Computed values

Task: estimate the SevenNet-l3i5 (machine-learned potential) result for Sn2BiTaO6 in Fm-3m.
Answer: formation enthalpy -1.52 eV atom⁻¹

Q: What does PW91 give for CuBe2As2 in P-3m1 (remark: doubtful: it includes the strain energy of another functional's geometry)?
A: The formation enthalpy is 0.07 eV atom⁻¹.